Calculated properties

Ba2TiMnO6 (Fm-3m) by r2SCAN (remark: not the ground state; doubtful) → electron band mass 0.43 m_0